Calculated properties

compound & symmetry & case & method & remark & result \\
\hline
GaN & - & Rh in an interstitial position, 0 charge state, S = 1/2, symmetry close to C1 & r²SCAN on HSE06 geometries & - & net spin on all the Ga atoms 0.03 electrons; net spin on all the N atoms 0.41 electrons; net spin on all the Rh atoms 0.56 electrons \\
GaP & - & Ga on the P site, q = +1, S = 3/2, approximately T$_d$ symmetry & DD-PBE0 on HSE06 geometries & the ground state is unsure & net spin on all the Ga atoms 1.95 electrons; net spin on all the P atoms 1.05 electrons \\
beta-Ga$_2$O$_3$ & C2/m & Ga-site Ti complexed with a Ga-site vacancy, charge state +1, total spin 1/2, Ga sites with CN = 4 (avg. Ga–O 1.84 Å) and CN = 4 (avg. 1.84 Å), point group ≈ C2 & DD-PBE0 on HSE06 geometries & the ground state is unsure; may be spin-contaminated & net spin on all the Ga atoms -0.01 electrons; net spin on all the O atoms 0.98 electrons; net spin on all the Ti atoms 0.03 electrons \\